Within rVV10, AlGa3S4F4 in P3m1 is found to have a hole mass (harmonic mean over directions) of 1.813 m_e, a shear modulus (Hill average) of 19.38 GPa, a Young's modulus (Hill average) of 49.62 GPa, an elastic constant C11 of 95.65 GPa, an elastic constant C12 of 32.94 GPa and an elastic constant C13 of 18.78 GPa.
Within LAK, Al4BAs5 in R3m is found to have a hole mass (harmonic mean over directions) of 0.253 m_e.
Rb2Ag2ThO4 in C2/m was studied in r2SCAN+D4, where its hole mass (harmonic mean over directions) equals 1.833 m_e.
NaBaLaCl6 in P3 was studied in r2SCAN+D3(BJ) (remark: doubtful), where its hole mass (harmonic mean over directions) equals 1.141 m_e.
Within PBEsol, Sc4LaBi3O12 in P1 (remark: doubtful) is found to have a hole mass (harmonic mean over directions) of 1.850 m_e.
Within PBEsol, Li2Be2PAs in P-6m2 is found to have a hole mass (harmonic mean over directions) of 0.379 m_e, a shear modulus (Hill average) of 42.05 GPa, a Young's modulus (Hill average) of 100.4 GPa, an elastic constant C11 of 205.1 GPa and an elastic constant C12 of 53.41 GPa.
RbSnAs in P3m1 was studied in LDA, where its hole mass (harmonic mean over directions) equals 0.255 m_e, its shear modulus (Hill average) equals 17.21 GPa, its Young's modulus (Hill average) equals 43.73 GPa, its elastic constant C11 equals 63.08 GPa and its elastic constant C12 equals 18.27 GPa.
PbCdSe2 in Pmc21 was studied in MGGAC, where its hole mass (harmonic mean over directions) equals 0.664 m_e.